DFT results

Formula & Space group & Case & Theory & Result \\
\hline
HgCd$_{4}$Se$_{5}$ & R3m & - & r2SCAN+rVV10 & volume 29 Å³/atom \\
tetragonal tungsten disilicide (110) & I4/mmm & - & r²SCAN & adsorption energy of O by r2SCAN -0.87 eV; adsorption energy of C by r2SCAN 1.76 eV; adsorption energy of C less that of O by r2SCAN 2.63 eV \\
Cu$_{4}$ZrS$_{4}$ & I$\bar{4}$2m & - & r²SCAN & energy of formation -0.6 eV/atom \\
La2Pt4B & P21/m & (10-2) surface & r²SCAN & surface energy 1.0 J/m2 \\
HfTeSe (001) & P2$_{1}$/m & - & r2SCAN+D4 & surface energy 0.1 J/m2 \\
Sc$_{7}$V$_{9}$O$_{24}$ & P1 & - & r2SCAN+U+rVV10 & shear modulus 84 GPa; Young's modulus 221 GPa \\
Cd$_{2}$Zn$_{2}$Te$_{3}$Se & C2 & Ni in an interstitial position & r2SCAN+rVV10 & binding energy of one added Ni atom -1.80 eV; volume that one added Ni atom takes up 4.6 Å³; change of the cell's net moment with one Ni atom added 0.00 μB \\
PrAsO4 & I41/a & (001) surface, slab: large & the study of adsorption in HSE06+D4 (starting from r2SCAN's structures) & adsorption energy of H by HSE06+D4 0.903 eV \\
IrSi29N40 & P1 & - & HSE & calculated band gap 1.9 eV \\
Sn$_{11}$MoO$_{24}$ & Pmmm & - & r²SCAN & calculated band gap 0.0 eV \\
Fe$_{3}$Co$_{4}$Ge$_{2}$ (10$\bar{1}$0) & P$\bar{3}$m1 & - & RPBE & work function 4.3 eV \\
Ba$_{2}$Sc$_{2}$O$_{5}$ & Ima2 & - & the study of doping limits (r2SCAN, against HSE06's band edges) & p-type doping limit above the valence-band top 0.65 eV; n-type doping limit below the conduction-band bottom 0.57 eV \\